DFT results

(010)-oriented CdZn<sub>2</sub>Se<sub>3</sub> surface [Cc, No. 9]
functional: the study of adsorption in HSE06 (starting from r2SCAN+rVV10's structures)
oxygen adsorption energy calculated with the HSE06 hybrid functional: 2.44 eV
sulfur adsorption energy calculated with the HSE06 hybrid functional: 0.97 eV
E<sub>ads</sub>(O) − E<sub>ads</sub>(S) (HSE06): 1.472 eV

NaSrYWO6 [F-43m], (100) surface
functional: r²SCAN
γ<sub>surf</sub>: 1.03 J m-2